Calculated properties

magnesium copper antimonide MgCuSb (space group P63/mmc)
functional: vdW-DF-cx
lowest optical-branch frequency at the BZ center (negative for an imaginary mode): -103.6 cm-1

intermetallic Pt16ZrBi (space group C2/m)
functional: GFN1-xTB (tight binding)
lowest optical-branch frequency at the BZ center (negative for an imaginary mode): 40.18 cm-1

Ba2TeSe2 (space group I4/mmm)
functional: DFT (PBEsol)
lowest optical-branch frequency at the BZ center (negative for an imaginary mode): 23.67 cm-1

CsRbLaRuO6 (space group F-43m)
functional: MACE-MPA-0 (machine-learned potential)
lowest optical-branch frequency at the BZ center (negative for an imaginary mode): 81.86 cm-1

tantalum vanadium carbide Ta7VC4 (space group Pm)
functional: PET-MAD-S 1.6 (machine-learned potential)
lowest optical-branch frequency at the BZ center (negative for an imaginary mode): 85.37 cm-1

Ag2SiS2Se (space group Imm2)
functional: PET-OMAD-S (machine-learned potential)
lowest optical-branch frequency at the BZ center (negative for an imaginary mode): 35.95 cm-1

BaLaTe2F (space group P4/nmm)
functional: PET-MAD-S 1.6+D3(BJ) (machine-learned potential)
lowest optical-branch frequency at the BZ center (negative for an imaginary mode): 26.89 cm-1

intermetallic Cu4Ag3In3Sn2 (space group R3m)
functional: PET-OMat-S (machine-learned potential)
lowest optical-branch frequency at the BZ center (negative for an imaginary mode): 23.95 cm-1

CuAsTe3 (space group Cmc21)
functional: MACE-MPA-0 (machine-learned potential)
lowest optical-branch frequency at the BZ center (negative for an imaginary mode): 12.47 cm-1

iron sulfide Fe2S3 (space group P21/m)
functional: PET-OMat-S (machine-learned potential)
lowest optical-branch frequency at the BZ center (negative for an imaginary mode): 118.7 cm-1

hafnium niobium cobalt silicide HfNbCoSi2 (space group I-4m2)
functional: r2SCAN meta-GGA
lowest optical-branch frequency at the BZ center (negative for an imaginary mode): -149.0 cm-1

C6H2B2F2Se4 (space group P-1)
functional: rVV10
lowest optical-branch frequency at the BZ center (negative for an imaginary mode): 34.64 cm-1

intermetallic TaRuPt4 (space group F-43m)
functional: SevenNet-0 (machine-learned potential)
lowest optical-branch frequency at the BZ center (negative for an imaginary mode): -108.9 cm-1

ordered Ga0.25Al0.75P (space group Pmm2), -0.75% biaxial strain parallel to (100)
functional: DFT (PBEsol)
lowest optical-branch frequency at the BZ center (negative for an imaginary mode): 99.55 cm-1
mean electronic dielectric constant ε∞: 8.867
n∞ (orientational average): 2.978

vanadium molybdenum oxide V2MoO6 (space group P-31m)
functional: MACE-MPA-0 (machine-learned potential)
lowest optical-branch frequency at the BZ center (negative for an imaginary mode): 96.87 cm-1

magnesium platinum gallium germanide Mg4Pt2GaGe (space group P-6m2)
functional: MACE-MPA-0 (machine-learned potential)
lowest optical-branch frequency at the BZ center (negative for an imaginary mode): 64.25 cm-1